Calculated properties

crystal, system, theory, remark, result
bare rutile SnO2(110), "ordered monolayer of the thiol C11H25NS (R-SH → RS* + H*, R = 11-aminoundecyl, H* on a surface anion), 3.11 molecules per nm², 2 per cell", r2SCAN+rVV10 on rev-vdW-DF2 geometries, not checked against measurements; sensitive to the slab's thickness, grafting energy per molecule from the vapour onto the ungrafted surface (favourable when negative) -2.96 eV
pristine W(110), "ordered monolayer of the phosphonic acid C18H39O3P (R-PO(OH)2 → RPO3H* + ½ H2, R = octadecyl), 4.72 molecules/nm², 1 per cell", optB88-vdW on rev-vdW-DF2 geometries, not checked against measurements, grafting energy per molecule from the vapour onto the ungrafted surface (favourable when negative) -5.00 eV
pristine Ir(111), "ordered monolayer of the phosphonic acid C12H27O3P (R-PO(OH)2 → RPO3* + H2, R = dodecyl), 4.49 molecules/nm², 2 per cell", rev-vdW-DF2, not checked against measurements; a thicker slab probably binds a little more strongly, grafting energy per molecule from the vapour onto the ungrafted surface (favourable when negative) -1.85 eV; area-normalized reaction energy with respect to the uncoated substrate and the vapor (negative values favorable) -8.3 eV/nm²
pristine Pt(111), "ordered monolayer of the sulfonic acid C18H38O3S (R-SO3H → RSO3* + ½ H2, R = octadecyl), 3.75 molecules/nm², 1 per cell", rev-vdW-DF2, not checked against measurements, grafting energy per molecule from the vapour onto the ungrafted surface (favourable when negative) -1.93 eV; area-normalized reaction energy with respect to the uncoated substrate and the vapor (negative values favorable) -7.2 eV/nm²; work function of the bare surface 5.99 eV
clean wurtzite ZnO(10-10), "ordered monolayer of the thiol C12H10S (R-SH → RS* + H*, R = biphenyl-4-yl, H* on a surface anion), 3.98 molecules/nm², 2 per cell", optB88-vdW on rev-vdW-DF2 geometries, not checked against measurements, grafting energy per molecule from the vapour onto the ungrafted surface (favourable when negative) -2.86 eV
bare GaN(10-10), "ordered monolayer of the carboxylic acid C3H6O2 (R-COOH → RCOO* + H*, R = ethyl, H* on a surface anion), 3.04 molecules per nm², 1 per cell", optB88-vdW on rev-vdW-DF2 geometries, not checked against measurements, grafting energy per molecule from the vapour onto the ungrafted surface (favourable when negative) -3.72 eV
bare Ta(110), "ordered monolayer of the carboxylic acid C12H24O2 (R-COOH → RCOO* + ½ H2, R = undecyl), 4.35 molecules per nm², 1 per cell", r2SCAN+rVV10 on rev-vdW-DF2 geometries, "not checked against measurements; a carboxylate has bent over, and binds through its carbon too", grafting energy per molecule from the vapour onto the ungrafted surface (favourable when negative) -4.54 eV
"rutile TiO2, clean (110) surface", "ordered monolayer of the thiol C12H10S (R-SH → RS* + H*, R = biphenyl-4-yl, H* on a surface anion), 5.23 molecules/nm², 2 per cell", r2SCAN+rVV10 on rev-vdW-DF2 geometries, "not checked against measurements; sensitive to the slab's thickness; not every molecule is bonded to the surface; protons moved, so the layer isn't quite the equation's product", grafting energy per molecule from the vapour onto the ungrafted surface (favourable when negative) -1.16 eV
"bare tetragonal SrTiO3(001), SrO-ended", "ordered monolayer of the thiol C4H10S (R-SH → RS* + H*, R = butyl, H* on a surface anion), 3.3 molecules/nm², 1 per cell", r2SCAN+rVV10 on rev-vdW-DF2 geometries, not checked against measurements, grafting energy per molecule from the vapour onto the ungrafted surface (favourable when negative) -1.75 eV
hydroxylated monoclinic HfO2(-111) with 2.3 terminal and 2.3 bridging OH per nm², "ordered monolayer of the silanetriol C18H40O3Si (O-H* + R-Si(OH)3 → O-Si(OH)2R* + H2O, R = octadecyl), 2.29 molecules/nm², 1 per cell", rev-vdW-DF2, "not checked against measurements; the silanes aren't cross-linked; protons moved, so the layer isn't quite the equation's product; includes a rearrangement of the surface", grafting energy per molecule from the vapour onto the ungrafted surface (favourable when negative) -3.00 eV; area-normalized reaction energy with respect to the uncoated substrate and the vapor (negative values favorable) -6.9 eV/nm²
bare β-Ga2O3(010), "ordered monolayer of the sulfonic acid C10H5F17O3S (R-SO3H → RSO3* + H*, R = 1H,1H,2H,2H-perfluorodecyl, H* on a surface anion), 2.91 molecules per nm², 2 per cell", r2SCAN+rVV10 on rev-vdW-DF2 geometries, "not checked against measurements; the uncoated surface has a lower, rebuilt form", grafting energy per molecule from the vapour onto the ungrafted surface (favourable when negative) -4.02 eV
pristine Cu(111), "ordered monolayer of the carboxylic acid C8H8O2 (R-COOH → RCOO* + ½ H2, R = benzyl), 3.64 molecules/nm², 1 per cell", optB88-vdW on rev-vdW-DF2 geometries, not checked against measurements, grafting energy per molecule from the vapour onto the ungrafted surface (favourable when negative) -1.23 eV
bare Rh(111), "ordered monolayer of the carboxylic acid C12H24O2 (R-COOH → RCOO* + ½ H2, R = undecyl), 5.36 molecules per nm², 1 per cell", BEEF-vdW on rev-vdW-DF2 geometries, not checked against measurements, grafting energy per molecule from the vapour onto the ungrafted surface (favourable when negative) -1.31 eV; work function of the bare surface 5.36 eV
clean NiAl(110) surface, "ordered monolayer of the carboxylic acid C19H38O2 (R-COOH → RCOO* + ½ H2, R = octadecyl), 3.46 molecules/nm², 2 per cell", BEEF-vdW on rev-vdW-DF2 geometries, not checked against measurements, grafting energy per molecule from the vapour onto the ungrafted surface (favourable when negative) -2.62 eV; work function of the bare surface 4.89 eV
pristine Co(0001), "ordered monolayer of the carboxylic acid C8H8O2 (R-COOH → RCOO* + ½ H2, R = benzyl), 3.81 molecules/nm², 2 per cell", r2SCAN+rVV10 on rev-vdW-DF2 geometries, not checked against measurements, grafting energy per molecule from the vapour onto the ungrafted surface (favourable when negative) -1.59 eV; work function of the bare surface 5.12 eV
H-terminated Ge(111) (one H per surface Ge atom), "ordered monolayer of the alkyne C6H10 (Ge-H* + R-C≡CH → Ge-CH=CHR*, R = butyl), 4.81 molecules/nm², 2 per cell", optB88-vdW on rev-vdW-DF2 geometries, not checked against measurements, grafting energy per molecule from the vapour onto the ungrafted surface (favourable when negative) -2.37 eV
pristine Ag(111), "ordered monolayer of the sulfonic acid C8H18O3S (R-SO3H → RSO3* + ½ H2, R = octyl), 3.47 molecules/nm², 1 per cell", BEEF-vdW on rev-vdW-DF2 geometries, not checked against measurements, grafting energy per molecule from the vapour onto the ungrafted surface (favourable when negative) -1.02 eV; work function of the bare surface 4.68 eV
pristine Al(111), "ordered monolayer of the phosphonic acid C12H11O3P (R-PO(OH)2 → RPO3H* + ½ H2, R = biphenyl-4-yl), 4.84 molecules/nm², 2 per cell", r2SCAN+rVV10 on rev-vdW-DF2 geometries, not checked against measurements; a thicker slab binds a little more weakly, grafting energy per molecule from the vapour onto the ungrafted surface (favourable when negative) -3.02 eV
clean AlN(10-10) surface, "ordered monolayer of the thiol C11H24OS (R-SH → RS* + H*, R = 11-hydroxyundecyl, H* on a surface anion), 4.32 molecules/nm², 2 per cell", optB88-vdW on rev-vdW-DF2 geometries, not checked against measurements, grafting energy per molecule from the vapour onto the ungrafted surface (favourable when negative) -4.36 eV
pristine Au(111), "ordered monolayer of the carboxylic acid C12H25NO2 (R-COOH → RCOO* + ½ H2, R = 11-aminoundecyl), 5.49 molecules/nm², 2 per cell", rev-vdW-DF2, not checked against measurements; without the herringbone reconstruction, grafting energy per molecule from the vapour onto the ungrafted surface (favourable when negative) -0.80 eV; area-normalized reaction energy with respect to the uncoated substrate and the vapor (negative values favorable) -4.4 eV/nm²; work function of the bare surface 5.47 eV
H-terminated Si(110) (one H per surface Si atom), "ordered monolayer of the alkene C6H12 (Si-H* + R-CH=CH2 → Si-CH2CH2R*, R = butyl), 3.19 molecules/nm², 2 per cell", optB88-vdW on rev-vdW-DF2 geometries, not checked against measurements, grafting energy per molecule from the vapour onto the ungrafted surface (favourable when negative) -1.71 eV
bare hexagonal La2O3(0001), "ordered monolayer of the carboxylic acid C11H5F17O2 (R-COOH → RCOO* + H*, R = 1H,1H,2H,2H-perfluorodecyl, H* on a surface anion), 2.49 molecules/nm², 1 per cell", BEEF-vdW on rev-vdW-DF2 geometries, not checked against measurements; includes a rearrangement of the surface, grafting energy per molecule from the vapour onto the ungrafted surface (favourable when negative) -2.49 eV
pristine Ru(0001), "ordered monolayer of the amine C10H6F17N (R-NH2 → RNH2*, R = 1H,1H,2H,2H-perfluorodecyl), 2.27 molecules/nm², 1 per cell", rev-vdW-DF2, not checked against measurements, grafting energy per molecule from the vapour onto the ungrafted surface (favourable when negative) -1.92 eV; area-normalized reaction energy with respect to the uncoated substrate and the vapor (negative values favorable) -4.4 eV/nm²; work function of the bare surface 5.34 eV
4H-SiC(0001) with one OH on every top-layer Si atom, "ordered monolayer of the silanetriol C6H7F9O3Si (O-H* + R-Si(OH)3 → O-Si(OH)2R* + H2O, R = 1H,1H,2H,2H-perfluorohexyl), 3.49 molecules/nm², 2 per cell", optB88-vdW on rev-vdW-DF2 geometries, not checked against measurements; on the hexagonally stacked one of this polytype's two terraces; the silanes aren't cross-linked, grafting energy per molecule from the vapour onto the ungrafted surface (favourable when negative) -1.34 eV